Computed values

| compound | system | functional | remark | result |
|---|---|---|---|---|
| P21/c-phase ZrO2 with 6.25% of cation sites Gd, 3.12% of cation sites Si and 1.56% of O sites vacant to compensate charge | zero pressure, one Zr29Gd2SiO63 SQS | DFT-LDA | not checked against measurements; 4f levels left out | theoretical band gap (counting any defect levels) 3.68 eV |
| OH-covered SiO2 (101) surface (α-cristobalite model) with 4.9 (Si-O)3Si-OH groups per nm² | etch step (*O)3Si(OH) + HF(g) → (*O)2SiF(OH) + *OH (HF breaking the Si-O back bond), periodic surface cell, 1.63 nm² in area | transition-state theory on rev-vdW-DF2//r²SCAN+rVV10 | r2SCAN+rVV10 missed its lab check on barriers; a higher saddle may lie on the way | log10 of the rate of crossing the barrier in s⁻¹ (from the gas at 1 Torr, per free site, 25 °C) -9.3; log10 of the rate of crossing the barrier in s⁻¹ (from the gas at 1 Torr, per free site, 250 °C) -4.4; log10 of the rate of crossing the barrier in s⁻¹ (from the gas at 1 Torr, per free site, 600 °C) -1.7; log10 of the rate constant of crossing the barrier in s⁻¹ (from the adsorbed state, 25 °C) -9.1; log10 of the rate constant of crossing the barrier in s⁻¹ (from the adsorbed state, 250 °C) 0.2; log10 of the rate constant of crossing the barrier in s⁻¹ (from the adsorbed state, 600 °C) 5.1 |